Computed values

DFT-r2SCAN gives As1 Se2 Si1 Y4 in P2/m an Y 4d electron count per atom (filled states) of 2.0, a Si 3p electron count per atom (filled states) of 3.3, a silicon 3p band centre (filled states only, Fermi level at zero) of -1.90 eV, an As 4s electron count per atom (filled states) of 1.5, an arsenic 4s band centre (filled states only, Fermi level at zero) of -11.27 eV and an As 4p electron count per atom (filled states) of 4.0.
DFT-r2SCAN gives Mg3 Sn5 in P4/mmm a Sn 5s electron count per atom (filled states) of 1.8, a tin 5s band centre (filled states only, Fermi level at zero) of -6.82 eV, a Sn 5p electron count per atom (filled states) of 2.9 and a tin 5p band centre (filled states only, Fermi level at zero) of -3.03 eV.